[r2SCAN meta-GGA] Al₂₅Si₄ (space group I4̄3m): theoretical density = 2.77 g/cm3, decomposition energy (negative if stable) = 152 meV per atom, cohesion energy = 3.60 eV atom⁻¹, density of states at the Fermi level = 0.41 per eV per atom
[r2SCAN meta-GGA] CaGe(BO3)2 (space group R-3): theoretical density = 3.82 g/cm3, decomposition energy (negative if stable) = 6 meV per atom, cohesion energy = 6.14 eV atom⁻¹
[r2SCAN meta-GGA] As₂EuGaSi₅Zn (space group P3̄m1): theoretical density = 4.49 g/cm3, decomposition energy (negative if stable) = 32 meV per atom, cohesion energy = 3.93 eV atom⁻¹
[r2SCAN meta-GGA] Sr8Ti8N15 (space group P-4m2): theoretical density = 4.62 g/cm3, decomposition energy (negative if stable) = 20 meV per atom, cohesion energy = 5.55 eV atom⁻¹, density of states at the Fermi level = 0.08 per eV per atom
[r2SCAN+rVV10] FSbSe₂Sr (space group Pca2₁): theoretical density = 5.15 g/cm3, decomposition energy (negative if stable) = -15 meV per atom, cohesion energy = 4.13 eV atom⁻¹
[r2SCAN+U] Cr₃O₁₂Rh₂ (space group R3̄): theoretical density = 3.73 g/cm3, decomposition energy (negative if stable) = 42 meV per atom
[r2SCAN meta-GGA] tin tungstate (space group P2₁/c): theoretical density = 8.72 g/cm3, decomposition energy (negative if stable) = 51 meV per atom, cohesion energy = 5.74 eV atom⁻¹, density of states at the Fermi level = 0.09 per eV per atom
[r2SCAN+rVV10] InSn4Sb5 (space group R3m): theoretical density = 6.86 g/cm3, decomposition energy (negative if stable) = 47 meV per atom, cohesion energy = 3.05 eV atom⁻¹, density of states at the Fermi level = 0.37 per eV per atom
[r2SCAN+rVV10] GeKNbO₅ (space group P1̄): theoretical density = 4.49 g/cm3, cohesion energy = 5.70 eV atom⁻¹
[r2SCAN+rVV10] In₂Rb₂S₃Te (space group Fmm2): theoretical density = 4.40 g/cm3, decomposition energy (negative if stable) = 50 meV per atom, cohesion energy = 3.39 eV atom⁻¹
[r2SCAN+rVV10] 2H-MoS2 (space group P63/mmc): theoretical density = 4.90 g/cm3, decomposition energy (negative if stable) = -258 meV per atom, cohesion energy = 5.04 eV atom⁻¹; vs experiment: density = 5.06 g/cm³ (hexagonal, molybdenite, 288 K), cohesive energy = 5.18 eV per atom
[r2SCAN+rVV10] YTOS (space group I4/mmm): theoretical density = 4.28 g/cm3, decomposition energy (negative if stable) = -31 meV per atom, cohesion energy = 6.78 eV atom⁻¹
[r2SCAN+rVV10] BiSe₂Sn (space group R3̄m): theoretical density = 7.45 g/cm3, decomposition energy (negative if stable) = 143 meV per atom, cohesion energy = 3.13 eV atom⁻¹, density of states at the Fermi level = 0.44 per eV per atom
[r2SCAN+rVV10] SrMn2OTe2 (space group Pmmn): theoretical density = 5.10 g/cm3, decomposition energy (negative if stable) = -4 meV per atom, cohesion energy = 4.31 eV atom⁻¹
[r2SCAN+U] CaCu₂O₄ (space group I4₁/a): theoretical density = 5.02 g/cm3, decomposition energy (negative if stable) = -44 meV per atom
[r2SCAN meta-GGA] MgAl2SiN4 (space group Pmn21): theoretical density = 3.21 g/cm3, decomposition energy (negative if stable) = 4 meV per atom, cohesion energy = 5.59 eV atom⁻¹
[r2SCAN meta-GGA] In₂Li₂NbRh₂Ta (space group R3m): theoretical density = 9.57 g/cm3, decomposition energy (negative if stable) = 25 meV per atom
[r2SCAN meta-GGA] ordered Ga₁.₅Al₀.₅O₃ (space group Pna2₁): theoretical density = 5.59 g/cm3, decomposition energy (negative if stable) = 16 meV per atom, cohesion energy = 5.26 eV atom⁻¹
[r2SCAN meta-GGA] MgNiO₃ (space group R3̄): theoretical density = 4.69 g/cm3, decomposition energy (negative if stable) = 16 meV per atom, cohesion energy = 4.72 eV atom⁻¹
[r2SCAN meta-GGA] GaPSi₂ (space group I4̄2d): theoretical density = 3.26 g/cm3, cohesion energy = 3.96 eV atom⁻¹
[r2SCAN meta-GGA] LiBe2AlS4 (space group I-42m): theoretical density = 2.24 g/cm3, cohesion energy = 4.37 eV atom⁻¹
[r2SCAN meta-GGA] As₃Ga₃Si (space group R3): theoretical density = 4.90 g/cm3, decomposition energy (negative if stable) = 41 meV per atom
[r2SCAN meta-GGA] c-zirconium(IV) nitride (space group I4̄3d): theoretical density = 7.04 g/cm3, decomposition energy (negative if stable) = 61 meV per atom, cohesion energy = 6.92 eV atom⁻¹; vs experiment: density = 7.15 g/cm³ (cubic (c-Zr3N4))
[r2SCAN+rVV10] Be₇Cd₂Te₁₀Zn (space group P4̄m2): theoretical density = 5.36 g/cm3, decomposition energy (negative if stable) = 36 meV per atom, cohesion energy = 3.26 eV atom⁻¹
[r2SCAN meta-GGA] CuCrO2 (space group R-3m): theoretical density = 5.66 g/cm3, decomposition energy (negative if stable) = -47 meV per atom, cohesion energy = 5.03 eV atom⁻¹
[r2SCAN meta-GGA] C₂PtRb₂ (space group P4₁22): theoretical density = 4.93 g/cm3, decomposition energy (negative if stable) = 17 meV per atom, cohesion energy = 4.62 eV atom⁻¹
[r2SCAN meta-GGA] B₁₂Ta₅Ti (space group P6/mmm): theoretical density = 11.08 g/cm3, decomposition energy (negative if stable) = 38 meV per atom, cohesion energy = 7.37 eV atom⁻¹, density of states at the Fermi level = 0.28 per eV per atom
[r2SCAN meta-GGA] Au₉RhY₅ (space group I4mm): theoretical density = 12.49 g/cm3, decomposition energy (negative if stable) = 38 meV per atom, cohesion energy = 4.66 eV atom⁻¹, density of states at the Fermi level = 0.37 per eV per atom
[r2SCAN meta-GGA] Co₄Cr₂O₉ (space group P3̄c1): theoretical density = 6.08 g/cm3, decomposition energy (negative if stable) = 24 meV per atom, cohesion energy = 5.11 eV atom⁻¹
[r2SCAN+U] majindeite (Mg₂Mo₃O₈): theoretical density = 5.41 g/cm3, decomposition energy (negative if stable) = 68 meV per atom
[r2SCAN meta-GGA] AsCaCo₆Hf₆PtSb₇Ti (space group R3m): theoretical density = 9.85 g/cm3, decomposition energy (negative if stable) = 17 meV per atom, cohesion energy = 5.11 eV atom⁻¹
[r2SCAN+rVV10] (H3O)NO3 (space group R3): theoretical density = 1.92 g/cm3, decomposition energy (negative if stable) = 9 meV per atom, cohesion energy = 3.63 eV atom⁻¹; vs experiment: (H3O)NO3 (orthorhombic, Pna21): density = 1.816 g/cm³ (single crystal, 85 K, measured density)